First-principles data

Within HISS, intermetallic V₂Ni₁₃(001) (No. 2) (12.3 Å film) is found to have an electron work function of 4.32 eV.
intermetallic WRu₃(100) (No. 139) (5.7 Å film) was studied in GGA-PBEsol, where its electron work function equals 4.83 eV.
A (110) film of TaAuAg (about 8 Å thick, with Cd for the outermost Ag) was studied in r²SCAN, where its electron work function equals 4.50 eV.
A freestanding sheet of platinum palladium selenide PtPdSe₄ (No. 12) (2 layers) was studied in rVV10, where its electron work function equals 5.15 eV.
A (100) film of YMn2GeSi (about 8 Å thick, with Fe for the outermost Mn) was studied in r²SCAN (remark: doubtful), where its electron work function equals 4.20 eV.
intermetallic La₃Zn₂Al(110) (No. 123) (7.8 Å film) was studied in HSE, where its electron work function equals 3.11 eV.
Within optPBE-vdW, intermetallic NiAuSn₆(100) (No. 12) (9.4 Å film) is found to have an electron work function of 4.30 eV.
intermetallic ScPtPdZn(100) (No. 119) (8.2 Å film) was studied in rMS-RPBEl, where its electron work function equals 3.88 eV.
Within MVS, the (110) surface of Hf5Pd3 (P4/mmm) (11.4 Å film) is found to have an electron work function of 3.88 eV.
Within SCAN+rVV10, intermetallic RuRh₃(110) (No. 123) (3.8 Å film) is found to have an electron work function of 5.24 eV.
Within LDA, intermetallic Ag₇Al(100) (No. 139) (4.0 Å film) is found to have an electron work function of 4.63 eV.
Within LDA, a thin (111)-oriented layer of intermetallic TiAl₃ (about 9 Å thick) is found to have an electron work function of 4.56 eV.
The (11-20) surface of NaRhSe2 (R-3m) (5.7 Å film) was studied in LDA, where its electron work function equals 4.43 eV.
The (10-11) surface of Cu6Zn (R-3) (4.2 Å film) was studied in r2SCAN+D3(BJ), where its electron work function equals 4.24 eV.
intermetallic SrLa₂(10-11) (No. 164) (18.6 Å film) was studied in r²SCAN, where its electron work function equals 2.63 eV.
A freestanding sheet of VPtSe₃Te (No. 6) (2 layers) was studied in TM (remark: doubtful), where its electron work function equals 5.16 eV.